Computed values

compound & functional & calculated band gap [eV] \\
\hline
cubic sodium zinc fluoride & DFT-PBE & 3.43 \\